DFT results

Calculations on SiClF3 adsorbed on Si-terminated C54-TiSi2(111) with rev-vdW-DF2 yield a F-Si bond length of the adsorbed species of 1.58 angstrom and a Si-Cl bond length of the adsorbed species of 2.01 angstrom.
Calculations on SiClF3 adsorbed on Si-terminated CoSi2(111) with rev-vdW-DF2 yield a F-Si bond length of the adsorbed species of 1.58 angstrom and a Si-Cl bond length of the adsorbed species of 2.01 angstrom.